Calculated properties

DFT (r2SCAN) run on RuPS(010) surface (P2_1/c), top layer PS, then 2 Ru finished: theoretical gap at face = 0.29 eV